Calculated properties

[r2SCAN] amorphous In-Zn oxide (In:Zn = 1:1), O atom (neighbours Zn at 1.95 Å (which has 2 O), Zn at 1.98 Å (4 O), In at 2.10 Å (4 O), In at 2.39 Å (6 O); 3.16 Å from the defect) at an O vacancy holding one H (charge 0; as H on metal; the missing O was bonded to 1 In and 2 Zn; nearest metals Zn at 1.8 Å, Zn at 1.9 Å, In at 2.7 Å, Zn at 3.2 Å and Zn at 3.7 Å) (remark: not checked against measurements; a learned potential made the glass; this form is never the stable one in HSE06): isotropic ¹⁷O hyperfine coupling = -44.0 MHz, principal ¹⁷O hyperfine value (smallest in size) = -34.0 MHz, principal ¹⁷O hyperfine value (middle in size) = -34.9 MHz, principal ¹⁷O hyperfine value (largest in size) = -63.2 MHz
[HSE06 on r2SCAN geometries] amorphous InGaZnO4 of low density (4.75 g/cm³), O atom (neighbours In at 2.05 Å (which has 4 O), In at 2.10 Å (5 O), In at 2.14 Å (3 O); 2.82 Å from the defect) at an O vacancy holding one H (charge 0; as H on metal; the missing O was bonded to 2 In and 1 Ga; nearest metals Ga at 1.8 Å, In at 2.3 Å, Zn at 2.9 Å, In at 3.0 Å and Ga at 3.1 Å) (remark: not checked against measurements; a learned potential made the glass; this form is never the stable one in HSE06): isotropic ¹⁷O hyperfine coupling = -115 MHz, principal ¹⁷O hyperfine value (smallest in size) = -100 MHz, principal ¹⁷O hyperfine value (middle in size) = -101 MHz, principal ¹⁷O hyperfine value (largest in size) = -142 MHz